Simulation summary

Hf<sub>2</sub>Sn (space group I4/mmm) by vdW-DF-C09 → N(E) within ~0.2 eV of E<sub>F</sub> 0.509 states/eV per atom, Fermi-surface average of v<sub>F</sub> 3.329 10⁵ m/s
Co<sub>2</sub>AgAl(11-20) surface (space group P3m1), 8.1 Å thick film by v2-sregTM → magnetic moment 0.86 μB/atom
Hf5ZrCO2 (space group Cm) by r²SCAN → bulk modulus K 178 GPa
Sr<sub>2</sub>Cu<sub>2</sub>In<sub>2</sub>Se<sub>5</sub>S (space group Cm) by r²SCAN → formation energy referenced to the Cmcm phases of SrCuInS<sub>3</sub> and SrCuInSe<sub>3</sub> 4.503 meV/atom
Sc<sub>3</sub>Sb<sub>2</sub>S(11-20) surface (space group P-3m1), 7.8 Å thick film by v2-sregTM → WF 4.00 eV
Co<sub>3</sub>PdNi<sub>2</sub>(11-20) surface (space group P-6m2), 5.1 Å thick film by vdW-DF2 (remark: doubtful: it includes the strain energy of another functional's geometry) → E<sub>surf</sub> 1.45 J/m²
SrSn2Te3 (space group P-3m1) by GGA-PBEsol → elastic Debye temperature θ<sub>D</sub> 211.7 K
B<sub>2</sub>C<sub>8</sub>N<sub>8</sub>Zn, sheet by GGA-PBEsol → valence band maximum below the vacuum level 9.77 eV
BaMgAsF(1 0 0) surface (space group P4/nmm), 6.5 Å thick film by HSE → E<sub>surf</sub> 0.79 J/m²
Mg2V2O7 (space group C2/m), P substituting for O (4-fold site), 1 in 21 by GGA-PBEsol → total spin moment per cell 1 Bohr magnetons, maximum site-projected spin moment 0.365 Bohr magnetons
IrSbS(0 1 0) surface (space group Pca2<sub>1</sub>), 18.1 Å thick film by HSE → average nearest-neighbor distance 2.408 angstrom, slab thickness between the outermost nuclei 16.50 angstrom, shortest interatomic distance 2.238 angstrom
MoKCs<sub>2</sub>BrCl<sub>5</sub> (space group I4mm) by GGA-PBEsol (remark: doubtful) → CBM effective mass 1.74 m_0